Calculated properties

[DFT (PBEsol)] niobium subnitride in I4_1/amd: atomic volume = 13.0 A^3/atom
[SevenNet-l3i5 (machine-learned potential)] RbAsBr4 in C2 (remark: without LO-TO splitting): maximum zone-center phonon frequency (no LO-TO splitting) = 253 cm^-1
[PET-OMat-S (machine-learned potential)] K2PdSe2 in Cmc2_1: incompressibility = 27 GPa
[HSE06+D3] krypton in Fm-3m: atomic volume = 54.5 A^3/atom
[MACE-MPA-0 (machine-learned potential)] ZnNbVO6 in Cm (remark: without LO-TO splitting): maximum zone-center phonon frequency (no LO-TO splitting) = 931 cm^-1
[r2SCAN meta-GGA] Ga2AlAs3 in I-4m2, +2.4% biaxial strain in the (001) plane, other dimensions held: lowest zone-center optical phonon frequency (negative if imaginary) = 83.39 cm^-1
[DFT-LDA] MnSeTe in P3m1: magnetization M = 0.72 Bohr magnetons per atom
[WC] ReFeCoGe in F-43m: atomic volume = 12.4 A^3/atom